Within B1WC, trigonal CsKPH (P3m1) is found to have a computed smallest direct gap of 2.284 eV.
Within DFT (r2SCAN), B19 TiAu (Pmma) is found to have a lowest optical phonon at the zone centre (negative if imaginary) of 72.03 cm⁻¹.
Within DFT (PBEsol), trigonal Ba2ZnF6 (P-3m1) is found to have a volume of 14.2 Å³/atom.
orthorhombic Ba2SnO4 (Pbam) was studied in DFT (r2SCAN) (remark: without LO-TO splitting), where its highest zone-center phonon equals 585 cm-1.
rhombohedral Hf2Ta3Pt (R-3m) was studied in DFT (r2SCAN), where its density equals 15.86 g/cm³, its mean distance to the nearest neighbour equals 2.874 Å, its lattice constant a equals 5.429 Å, its lattice constant c equals 13.47 Å and its mean distance from the Ta site to its 6 nearest neighbours equals 2.722 Å.
Within DFT (PBEsol), rhombohedral NbV2C2 (R-3m) is found to have a density of states within about 0.2 eV of the Fermi level of 0.523 states/eV per atom, a shear modulus (Hill average) of 137.5 GPa, a Young's modulus (Hill average) of 348.1 GPa, an elastic constant C11 of 483.6 GPa, an elastic constant C12 of 114.2 GPa and an elastic constant C13 of 148.7 GPa.
cubic MgSiF6 (Fm-3m) was studied in DFT (LDA), where its formation energy equals -3.60 eV/atom.
Within HISS, tetragonal Ta4Au (I4/m) (+2% isotropic strain within the (110) plane) is found to have a density of states within about 0.2 eV of the Fermi level of 0.620 states/eV per atom, an energy relative to the unstrained cell of 9.777 meV/atom and a mean in-plane stress, positive in tension of 4.170 GPa.
Tl2PdHgF6 (C2/m) was studied in mBEEF, where its electron effective mass equals 1.58 m_e.
ZrHf2S2Se4 (P-3m1) was studied in rVV10, where its lowest optical phonon at the zone centre (negative if imaginary) equals 19.45 cm⁻¹.
famatinite Cu3SbS4 (I-42m) (+2.4% biaxial strain in the (100) plane) was studied in DFT (PBEsol), where its computed band gap equals 0.00 eV. When unstrained Cu3SbS4 (famatinite, I-42m) is measured, the band gap is 0.74 eV (298 K).
Within DFT (LDA), MgYCo4 (F-43m) (remark: doubtful) is found to have a formation energy of -0.17 eV/atom.
rhombohedral YCuSeTe (R-3m) (in the unit cell of LaCuSeTe) was studied in GW (G0W0 from r²SCAN), where its computed band gap equals 1.37 eV.
tetragonal AgPt (P4/nmm) was studied in PET-OMAD-S (machine-learned potential), where its bulk modulus equals 169 GPa.
rhombohedral Pb6CdSTe6 (R3m) was studied in DFT (r2SCAN), where its formation energy equals -0.51 eV/atom.
Within MGGAC, defect chalcopyrite MnGa2S4 ((001) biaxial strain, ε∥ = +3%, ε⊥ = 0) is found to have a largest spin moment on one atom of 4.494 μB.
Within SCAN+rVV10, orthorhombic RaAu2Cl6 (Immm) is found to have a volume of 27.7 Å³/atom.
Within optB88-vdW, hexagonal TiSe2 (P63mc) (-0.8% isotropic strain within the (0001) plane) is found to have a lowest optical phonon at the zone centre (negative if imaginary) of 26.55 cm⁻¹.
tetragonal V3Mo5 (P4/mmm) was studied in SG4, where its density of states within about 0.2 eV of the Fermi level equals 0.568 states/eV per atom.
Within DFT (PBEsol), Al5N3As2 (R3m) is found to have a density of states within about 0.2 eV of the Fermi level of 0.267 states/eV per atom.
Within MACE-MPA-0 (machine-learned potential), cubic Ag2Sb (Fm-3m) is found to have a volume of 23.8 Å³/atom.
orthorhombic FrCs3CuBr3 (Amm2) was studied in DFT (r2SCAN), where its density equals 3.847 g/cm³, its mean distance to the nearest neighbour equals 3.659 Å, its lattice constant a equals 5.190 Å, its lattice constant b equals 14.76 Å, its lattice constant c equals 10.43 Å and its mean distance from Fr to its 6 nearest neighbours equals 3.707 Å.
Within DFT (PBEsol), CaGeO3 (Pm-3m) (on the lattice of CaSiO3) is found to have a computed band gap of 2.74 eV.
Within DFT (LDA), monoclinic Na2Li2PtO4 (C2/m) is found to have a computed band gap of 1.42 eV.